[r2SCAN+rVV10] alpha-cristobalite SiO2 (101) surface carrying 4.9 × 10¹⁴ single silanols/cm², band of the bend of CH bonded to two C and Ru (mixed with the C-C stretch of CH bonded to two C and Ru; the 4th highest in wavenumber of 6 such; 2 modes per cell) at the reacting site after the step O-H* + RuCpEt(CO)2 → O-Ru(C5H5)(CO)2* + C2H6, 1.6 nm² cell (remark: such values missed their lab check in r2SCAN+rVV10; the product may have lower forms): intensity-weighted average harmonic wavenumber = 1027 cm-1, harmonic frequency with H replaced by D = 786 cm-1